Calculated properties

Within DFT-r2SCAN, a neutral tantalum self-interstitial (Ta_i) in CSiTa2 (space group P63/mmc, no. 194) (32-atom host supercell, chemical potentials taken from the elemental phases) is found to have a ΔE_f of 2.65 eV. Within mBEEF, neutral hydrogen at an interstitial site (H_i) in L10 IrTa (supercell of 32 atoms, under tantalum-rich conditions) (remark: doubtful: it includes the strain energy of another functional's geometry) is found to have a ΔE_f of 0.24 eV. A neutral missing hafnium atom (v_Hf) in aluminum hafnium zirconium carbide (Al4HfZr2C6) (space group R3m, no. 160) (52-atom host supercell, chemical potentials taken from the elemental phases) was studied in DFT-r2SCAN, where its ΔE_f equals 9.17 eV. Within MS-PBEl, a neutral Pt vacancy (next to 4 Pd and 8 Pt) in Pt5PdAg2 (space group C2/m) (32-atom cell, from the pure elements) (remark: doubtful: it includes the strain energy of another functional's geometry) is found to have a ΔE_f of 1.23 eV. Within DFT-HSE06, a neutral missing nitrogen atom (v_N) (site 4 of 5) in indium aluminum nitride (In2Al3N5) (space group R3m, no. 160) (40-atom host supercell, chemical potentials taken from the elemental phases) (remark: doubtful: it includes the strain energy of another functional's geometry) is found to have a ΔE_f of 4.32 eV. A neutral calcium self-interstitial (Ca_i) in Sr-Ca-Zn compound Sr2Ca2Zn3 (space group R-3m, no. 166) (28-atom host supercell, chemical potentials taken from the elemental phases) was studied in vdW-DF-C09 (remark: doubtful: it includes the strain energy of another functional's geometry), where its ΔE_f equals -0.67 eV. Within PET-OMat-S (machine-learned potential), a neutral missing tellurium atom (v_Te) (site 2 of 2) in STeZn2 (space group R3m, no. 160) (32-atom host supercell, chemical potentials taken from the elemental phases) is found to have a ΔE_f of 2.62 eV. A neutral missing lead atom (v_Pb) in rubidium lead arsenide (RbPbAs) (space group P63mc, no. 186) (24-atom host supercell, chemical potentials taken from the elemental phases) was studied in r²SCAN+rVV10 (remark: doubtful), where its ΔE_f equals 2.53 eV. Within DFT-PBEsol, neutral indium on the phosphorus site (In_P) (next to 2 Al and 2 In) in Al2In2N3P (space group Pm, no. 6) (32-atom host supercell, chemical potentials taken from the elemental phases) is found to have a ΔE_f of 2.28 eV. Within DFT-HSE06, a neutral missing bismuth atom (v_Bi) in Bi2ClInSe4 (space group C2/m, no. 12) (24-atom host supercell, chemical potentials taken from the elemental phases) (remark: doubtful: it includes the strain energy of another functional's geometry) is found to have a ΔE_f of 3.62 eV. Within DFT-HSE06, a neutral Hf vacancy (11-fold site) in Hf6NiTe2 (space group P31m) (27-atom cell, from the pure elements) (remark: doubtful: it includes the strain energy of another functional's geometry) is found to have a ΔE_f of 1.44 eV. Within DFT-HSE06, a neutral N interstitial in Ti6N5 (space group C2/m) (33-atom cell, N-rich) (remark: doubtful: it includes the strain energy of another functional's geometry) is found to have a ΔE_f of -2.42 eV.